First-principles data

1. CrReS6 [P4/m], 5 GPa: r2SCAN calculated band gap 0.00 eV
2. B4PAs2Sb [R3m]: PET-MAD-S 1.6 (machine-learned potential) (remark: without LO-TO splitting) highest zone-center phonon 746 cm-1
3. Cu3Se2Te [P3m1], +1% biaxial strain in the (0001) plane: PBE density of states within about 0.4 eV of the Fermi level 0.356 states/eV per atom
4. Cd7HgS8 [Cm]: SevenNet-0 (machine-learned potential) shear modulus (Hill average) 13.23 GPa, Young's modulus (Hill average) 36.55 GPa